Computed values

CaInOHS2 [R-3m] by HSE06+D3 -> calculated band gap 3.0 eV
K2Ti2S5 [C2/c] by r²SCANh -> calculated band gap 2.1 eV
La2SeS2 [Pnma] by HSE06+D3 -> calculated band gap 1.3 eV
BaThB2O6 [R-3] by DFT-PBEsol -> calculated band gap 4.5 eV
Ba2Sc2B4O11 [C2/c] by DFT-HSE06 -> calculated band gap 5.9 eV
ZrInF7 [P2_1/c] by DFT-r2SCAN -> calculated band gap 6.6 eV
ordered LiBr0.25Cl0.75 [Pm-3m] by DFT-r2SCAN -> calculated band gap 6.8 eV
GaGeO3 [P-31m] by DFT-HSE06 -> calculated band gap 3.9 eV